{"formula": "amorphous Si3N4 surface bearing 4.3 fluorine atoms and 4.3 NH groups per square nanometer", "case": "etch step (*N)2(*NH)SiF + HF(g) → (*N)2SiF2···*NH2 (HF adding across the Si-N back bond (to *NH)), initial Si coordination: F 1.59, N 1.69, N 1.80, N 1.84 Å, cell area 1.16 nm²", "xc": "HSE06-D3(BJ)//r²SCAN+rVV10", "remark": "r2SCAN+rVV10 missed its lab check on barriers; its edge-sharing tetrahedra may be unusually reactive; one patch of a glass that a learned potential made; one site of one small amorphous model; the surface is metastable, as it has a lower form", "energy barrier from the adsorbed reactants to the transition state [eV]": 1.80, "transition-state energy relative to the separated reactants [eV]": 1.33}
{"formula": "reaction Cu(P(CH3)3)(Cp)* + H* → Cu(P(CH3)3)* + CpH* on Al/Cu-terminated θ-CuAl2(101)", "xc": "harmonic transition-state theory on r²SCAN+rVV10//rev-vdW-DF2", "remark": "the same calculation in rev-vdW-DF2 missed its lab check on barriers; a bond is so stretched that an adsorbate may be little more than its pieces; only an estimate, as no saddle converged", "log10 of the forward reaction rate per site in s⁻¹ at unit coverages and 200 °C": 4.4, "log10 of the forward reaction rate per site in s⁻¹ at unit coverages and 300 °C": 5.8, "log10 of the forward reaction rate per site in s⁻¹ at unit coverages and 400 °C": 6.9}
{"formula": "the gas-phase oxidative addition Rh(EtCp) + CH3CH2I → Rh(C2H5)(EtCp)I", "xc": "ωB97M-V//ωB97X-D3(BJ)", "remark": "this method missed its lab check on transition metals' reaction enthalpies", "molar reaction enthalpy Δ_rH at T = 298 K [kJ/mol]": -256.4, "Δ_rG(100 °C, 1 bar) [kJ/mol]": -177.1, "Δ_rG(200 °C, 1 bar) [kJ/mol]": -155.5, "Δ_rG(300 °C, 1 bar) [kJ/mol]": -134.1, "Δ_rG(400 °C, 1 bar) [kJ/mol]": -112.8}
{"formula": "uncovered (110) face of molybdenum", "case": "band of the symmetric Mo-N stretch of N bonded to two C and two Mo (mixed with the motion of the slab's own bonds; one mode per cell) at the reacting site before the step NMe2* + H* → HNMe2 (earlier: HNMe2 dissociates at a bond to H), 1.1 nm² supercell", "xc": "r²SCAN+rVV10", "average interatomic distance in the bonds that stretch [Å]": 2.198, "Cartesian interatomic force constant along the bond [eV/Å²]": 5.8, "portion of the band attributable to the stated motion [%]": 44}